Computed values

At the DFT-HSE06 level, a Fr2NaFeCl6(110) slab in Fm-3m (14.6 Å thick film) shows a computed band gap Eg of 2.8 eV.

According to HSE12s, the (110) surface of V2Mo13 in P-1 (8.3 Å film) has a computed band gap Eg of 0.0 eV.

At the HSEsol level, In4BiSb3O8 in R-3m shows a computed band gap Eg of 0.0 eV.

According to DFT-r2SCAN, Ti4Fe in I4/m has a computed band gap Eg of 0.0 eV.

According to DFT-HSE06, the (11-20) surface of HgAsP in R3m (10.2 Å film) has a computed band gap Eg of 0.3 eV.

According to DFT (LDA), a MoCS(010) slab in Cmc21 (5.0 Å thick film) has a computed band gap Eg of 0.0 eV.

At the DFT-PBEsol level, La3Zn2 in I4/mmm shows a computed band gap Eg of 0.0 eV.

At the DFT-r2SCAN level, Y6C2N in C2/m shows a computed band gap Eg of 0.0 eV.

According to HSE06+D3, a two-dimensional (2D) nanosheet of Ca2In2S5 in P-3m1 (2 monolayers) has a computed band gap Eg of 1.8 eV.

According to TM, V2In in I4/mmm has a computed band gap Eg of 0.0 eV.

According to HSE12, MgSc2Hf in R-3m has a computed band gap Eg of 0.0 eV.

At the PBEsol+DMFT level, a two-dimensional (2D) nanosheet of FeNiTe in P-3m1 (1-layer slab) shows a computed band gap Eg of 0.0 eV.

At the HISS level, an ordered Sr0.75Ca0.25S(110) slab in P4/mmm (8.8 Å thick film) shows a computed band gap Eg of 4.0 eV.

According to HISS, a Cu2SnP2(10-11) slab in P-3m1 (11.8 Å thick film) has a computed band gap Eg of 0.0 eV.

According to HSE12s, cubic cesium hexabromohafnate has a computed band gap Eg of 4.6 eV.

At the M11 level, SnPb5S3Te2Se in Cm shows a computed band gap Eg of 5.6 eV.